{"formula": "a-SiO₂ (4.1 OH/nm²)", "case": "reaction O-H* + Ru(tmm)(CO)3 → O-Ru(CO)3(tmm·H)* (Ru(tmm)(CO)3 = tricarbonyl(trimethylenemethane)ruthenium) at a full inhibitor layer of trimethoxy(phenyl)silane (bound by SiPh(OMe)3 + H* → SiC8H11O2* + CH4O; 2.1 per nm²), 10 Pa gas pressure, 1.45 nm² cell", "xc": "transition-state theory on HSE06-D3(BJ)//r2SCAN+rVV10", "remark": "not checked against measurements; one patch of a glass that a learned potential made; the slab has a lower form; with estimated vibrations", "activation energy of the reaction from the adsorbed state, from the local Arrhenius slope at 250 °C [eV]": 1.74, "log10 k_fwd (k_fwd in s⁻¹, adsorbed reactant) at 250 °C": -4.9, "log10(k_rev/s⁻¹) at 250 °C": 4.6, "log10(r_fwd / s⁻¹) per site at 250 °C, reverse reaction neglected": -12.7}